{"compound": "triclinic Cd2O7P2", "space_group": "#2", "measured": "density 4.97 g/cm³", "method": "r2SCAN+rVV10", "density [g/cm³]": 5.05, "energy above competing phases [meV/atom]": -38, "cohesive energy [eV/atom]": 4.85}
{"compound": "Mg2HgS3", "space_group": "Cc", "method": "r2SCAN+rVV10", "density [g/cm³]": 4.08, "energy above competing phases [meV/atom]": 56, "cohesive energy [eV/atom]": 3.42}
{"compound": "LaMgRh", "space_group": "Pnma", "method": "r²SCAN", "density [g/cm³]": 6.52, "energy above competing phases [meV/atom]": -32, "cohesive energy [eV/atom]": 4.31, "states at Fermi level [per eV per atom]": 0.50}
{"compound": "tetragonal Ba3GeO5", "space_group": "#140", "measured": "Ba3GeO5 (tetragonal): density 5.79 g/cm³", "method": "r²SCAN", "density [g/cm³]": 6.02, "energy above competing phases [meV/atom]": -9, "cohesive energy [eV/atom]": 5.42}
{"compound": "Ba3Zn6Si4TeO20", "space_group": "C2/m", "measured": "Ba3Zn6Si4TeO20 (monoclinic): density 5.025 g/cm³ (X-ray)", "method": "r²SCAN", "density [g/cm³]": 5.03, "energy above competing phases [meV/atom]": -12, "cohesive energy [eV/atom]": 5.18}
{"compound": "rock-salt NbC", "space_group": "Fm-3m", "measured": "density 7.82 g/cm³ (cubic, theoretical (fully dense)), cohesive energy 1570 kJ/mol, or 8.136 eV per atom (B1)", "method": "r²SCAN", "density [g/cm³]": 7.74, "cohesive energy [eV/atom]": 7.66, "states at Fermi level [per eV per atom]": 0.35}
{"compound": "ZnNiMnO4", "space_group": "Imma", "method": "r2SCAN+U", "density [g/cm³]": 5.67}
{"compound": "rhombohedral In3S6Sc", "space_group": "#146", "method": "r2SCAN+rVV10", "density [g/cm³]": 4.43, "energy above competing phases [meV/atom]": 28, "cohesive energy [eV/atom]": 4.15}
{"compound": "tetragonal Cl4K2Mg", "space_group": "#139", "method": "r2SCAN+rVV10", "density [g/cm³]": 2.18, "energy above competing phases [meV/atom]": 14, "cohesive energy [eV/atom]": 3.55}
{"compound": "TiV3Ga2C2", "space_group": "P3m1", "method": "r²SCAN", "density [g/cm³]": 6.21, "cohesive energy [eV/atom]": 5.60, "states at Fermi level [per eV per atom]": 0.435}
{"compound": "orthorhombic B4MoTi3W2", "space_group": "#38", "method": "r²SCAN", "density [g/cm³]": 9.48, "energy above competing phases [meV/atom]": 31, "cohesive energy [eV/atom]": 6.73, "states at Fermi level [per eV per atom]": 0.26}
{"compound": "TiNiSi-type AlPdY", "method": "r²SCAN", "density [g/cm³]": 6.21, "energy above competing phases [meV/atom]": -48, "cohesive energy [eV/atom]": 4.85, "states at Fermi level [per eV per atom]": 0.44}
{"compound": "monoclinic Nd5Te6", "space_group": "#12", "method": "r²SCAN", "density [g/cm³]": 6.51, "energy above competing phases [meV/atom]": -38, "states at Fermi level [per eV per atom]": 0.46}
{"compound": "cubic PbPtTe", "space_group": "#198", "method": "r2SCAN+rVV10", "density [g/cm³]": 12.05, "energy above competing phases [meV/atom]": -26, "cohesive energy [eV/atom]": 4.33, "states at Fermi level [per eV per atom]": 0.18}
{"compound": "cubic As2Be3", "space_group": "#206", "system": "ISPIN = 1", "method": "r2SCAN+rVV10", "density [g/cm³]": 3.97, "cohesive energy [eV/atom]": 3.70}
{"compound": "rhombohedral HgIn4P4S", "space_group": "#160", "method": "r2SCAN+rVV10", "density [g/cm³]": 5.31, "energy above competing phases [meV/atom]": 26, "cohesive energy [eV/atom]": 3.20}
{"compound": "tetragonal AgGa2Li", "space_group": "#123", "method": "r2SCAN+rVV10", "density [g/cm³]": 6.74, "energy above competing phases [meV/atom]": 58, "cohesive energy [eV/atom]": 2.87, "states at Fermi level [per eV per atom]": 0.28}
{"compound": "orthorhombic BaF5Ga", "space_group": "#19", "method": "r²SCAN", "density [g/cm³]": 5.14, "cohesive energy [eV/atom]": 4.85}
{"compound": "Zr5FeSb3", "space_group": "P63/mcm", "system": "no spin", "method": "r²SCAN", "density [g/cm³]": 7.79, "cohesive energy [eV/atom]": 5.15, "states at Fermi level [per eV per atom]": 0.641}
{"compound": "monoclinic Gd2O9W2", "space_group": "#14", "method": "r2SCAN+U", "density [g/cm³]": 8.50, "energy above competing phases [meV/atom]": -3}
{"compound": "YWB4", "space_group": "Pbam", "method": "r2SCAN+rVV10", "density [g/cm³]": 8.29, "energy above competing phases [meV/atom]": -44, "cohesive energy [eV/atom]": 6.97}
{"compound": "orthorhombic Nb4O5", "space_group": "#65", "method": "r²SCAN", "density [g/cm³]": 6.76, "energy above competing phases [meV/atom]": 32, "cohesive energy [eV/atom]": 6.83, "states at Fermi level [per eV per atom]": 0.24}
{"compound": "Ag2InAlTe4", "space_group": "I-4", "method": "r²SCAN", "density [g/cm³]": 5.57, "energy above competing phases [meV/atom]": 0, "cohesive energy [eV/atom]": 3.01}
{"compound": "BaZn(BO3)F", "space_group": "P-6", "method": "r2SCAN+rVV10", "density [g/cm³]": 4.95, "energy above competing phases [meV/atom]": 8, "cohesive energy [eV/atom]": 5.66}